Formula; Symmetry; Case; Theory; Remark; Conduction band minimum below the vacuum level [eV]
InAlN2; Pna21; (010) surface, 10.0 Å film; DFT (PBEsol); -; 4.31
vacancy-ordered double perovskite Cs2HfBr6; Fm-3m; (111) surface, 12.4 Å film; r2SCAN+rVV10+SOC; -; 2.84
trigonal SnBiSe; P3m1; nanosheet, 1 layer; mTASK; doubtful; 2.43
tetragonal Pb4SnS5(100) surface; I4/m; 13.9 Å film; DFT-LDA; -; 4.36
rhombohedral KAsF6(11-20) surface; R-3m; 3.7 Å film; WC; -; 4.28
Li2ZnSiS4; I-4; (100) surface, 11.1 Å film; r2SCAN+D4; -; 3.23
CoPSe; P213; (001) surface, 8.3 Å film; r2SCAN+rVV10; -; 4.90
monoclinic Hg2ZnSeTe2(010) surface; Cm; 4.4 Å film; hybrid DFT (HSE06); -; 3.44
Yb2Si2O7; -; (110) slab, about 11 Å thick, with S for the outermost O; hybrid DFT (HSE06); 4f levels left out; 2.45
tetragonal FrNa2AsS4(100) surface; I-42m; 10.8 Å film; SCAN+rVV10; -; 3.29
In2AlAs3; C2221; (110) surface, 11.3 Å film; HISS; -; 3.61
monoclinic Pt3Sn2SeS9; Cm; nanosheet, 1 layer; optB88-vdW; doubtful; 4.90